Simulation summary

Al (Fm-3m), Cu_Al + O_i defect complex, periodic simulation cell of 108 sites by PBEsol on rescaled r²SCAN geometries (remark: not checked against measurements; may not be converged with the k-mesh; only an order of magnitude, with no vibrational entropy) -> base-10 logarithm of the mass-action constant for pair formation at 100 °C (dilute solution, concentrations per host atom) 1.6
Ir(CH2CHCHCH2)Cp adsorbed on Ir(211) precovered with 1.6 (Cp) per nm², periodic surface cell of 1.82 square nanometres by optB88-vdW//rev-vdW-DF2 (remark: the same calculation in rev-vdW-DF2 missed its lab check on clean surfaces) -> formation energy (against Ir(CH2CHCHCH2)Cp(g)) -3.85 eV, shift in adsorption energy vs. the clean surface (positive if weaker) 0.44 eV
bare α-quartz SiO2(0001), closed by siloxane bridges, reaction Sn(NMe2)4 → Sn(NMe2)3* + NMe2* (dissociative adsorption), 1.44 nm² cell by r²SCAN+rVV10 -> d(Sn–O) at the TS (bond formed) 2.02 Å, d(N–Si) at the TS (bond formed) 1.71 Å, TS bond length of the Sn–N bond that is cleaved 3.88 Å, TS bond length of the O–Si bond that is cleaved 2.66 Å, lower bound on the imaginary vibrational wavenumber of the transition state 28 cm-1
HfF4 (100) surface, ligand transfer F* + SnCl4 → Cl* + SnFCl3, which hands Cl to a top Hf atom (originally bonded to 6 F), in-plane supercell area: 1.52 nm2 by r²SCAN+rVV10 -> transition-state Bader charge of the reacting Hf atom 2.87 e, transition-state Bader charge of the reacting F atom -0.75 e, transition-state Bader charge of the reacting Sn atom 2.20 e, transition-state Bader charge of the reacting Cl atom -0.62 e
InSb (F-43m), shear plane (111), shear direction [11-2], remaining stresses zero by HSE06 on r²SCAN geometries (remark: the same calculation in r2SCAN missed its lab check) -> ideal shear strength (estimated at the r2SCAN peak strain) 3.18 GPa
reaction SiH3CH3* → CH3* + SiH3* on Si-terminated CoSi2(111) precovered with 3.4 acac per nm², 1.49 nm² cell, acac: acetylacetonate by harmonic transition-state theory on optB88-vdW//rev-vdW-DF2 (remark: the same calculation in rev-vdW-DF2 missed its lab check on clean surfaces' barriers; the surface itself rearranges; the layer has a lower arrangement that the search missed; the layer rearranges into a higher form than its reference, and a lower one may exist; the barrier may be too low, as DFT didn't follow the whole path; the reactant is unbound in this method, so this means little) -> log10 k_f(200 °C) in s⁻¹ -5.6, log10 k_f(300 °C) in s⁻¹ -2.5, log10 k_f(400 °C) in s⁻¹ -0.4
Ge(100)-(2×1), with one OH and one H on each dimer, and every OH on the same side of the row, Cl atom (in Cl3Ti; bonded to Ti; one of 3 alike) of the adsorbed product of the step O-H* + TiCl4 → O-TiCl3* + HCl, coverage 0.78 per nm² by HSE06 ΔSCF on r²SCAN+rVV10 geometries (remark: not checked against measurements; the product may have lower forms) -> E_B(Cl 2p3/2) − E_B(Cl 2p3/2, Cl bonded to Ti in TiCl4 gas) -2.24 eV
O vacancy filled by one H in amorphous SnO2, H bound to a pair of Sn atoms at distances of 1.82 and 1.96 Å, q = 0, no O closer to H than the one at 2.65 Å by DFT-r2SCAN (remark: a learned potential made the glass) -> Bader charge on H -0.40 e
the aqueous cleavage of the Ge-Ge bond of Ge(OGeH3)2(GeH3)-GeH3 (a cluster model of germanium under its native oxide) by OH⁻, 3 further explicit waters, etchant at 1 mol/L, associative path by r²SCAN-D4/SMD//B3LYP-D4 (remark: this method missed its lab check; the change with temperature is unreliable; ωB97M-V's barriers for Ge and SiGe are far above those from measured etch rates) -> log10 of the pseudo-first-order Eyring rate constant per bond in s⁻¹ at 80 °C and 1 mol/L etchant 2.8
rutile TiO2, clean (110) surface, ordered monolayer of the phosphonic acid C12H24F3O3P (R-PO(OH)2 → RPO3H* + H*, R = 12,12,12-trifluorododecyl, H* on a surface anion), 3-molecule cell, 3.92 molecules/nm² by optB88-vdW on rev-vdW-DF2 geometries (remark: not checked against measurements; sensitive to the slab's thickness; not every molecule is bonded to the surface; protons moved, so the layer isn't quite the equation's product) -> reaction energy per molecule relative to the uncoated surface and gas-phase molecules (negative = favorable) -3.64 eV
NiCl2(g) + 1/4 Si2H6(g) = Ni(s) + 1/2 SiCl4(g) + 3/4 H2(g) by CCSD(T) with measured sublimation enthalpies -> ΔH_298K for the reaction -2.80 eV
amorphous Ga2O3, Ga atom (bonded to 5 O; 3.93 Å from the defect) at interstitial H (charge -1; as a hydroxyl; nearest metals Ga at 2.5 Å, Ga at 2.5 Å, Ga at 2.7 Å, Ga at 3.2 Å and Ga at 3.2 Å) by LAK on r²SCAN geometries (remark: such values missed their lab check; a learned potential made the glass; metals trap two of the electrons) -> ⁷¹Ga quadrupolar coupling constant C_Q 9.8 MHz